Simulation summary

YIr3 in P63/mmc, neutral Ir vacancy, Ir-rich by DFT-r2SCAN => defect formation energy 0.3 eV
β-ZrSb$_{2}$ by DFT-r2SCAN => shear modulus 56 GPa, Young's modulus 138 GPa